Calculated properties

Task: estimate the GGA-PBE result for BaPbZr2O6 [Pmm2] (remark: doubtful).
Answer: directional harmonic mean hole mass ⟨1/m_h*⟩⁻¹ 1.803 m_0

Task: estimate the r²SCAN result for a 2D slab of CoCl2 (cobalt chloride).
Answer: largest local magnetic moment (spin contribution) 2.629 μB

Task: estimate the LDA result for RbCs3BrICl2 [P4/mmm].
Answer: formation energy from the elements -2.25 eV/atom

Task: estimate the GGA-PBEsol result for Ni4GeSi3 [R3] (+2.4% biaxial strain in the (0001) plane, other dimensions held).
Answer: DOS near E_F (about ±0.2 eV) 0.380 states/eV per atom, total energy per atom referenced to zero strain 15.66 meV per atom and mean in-plane stress (negative in compression) 8.738 GPa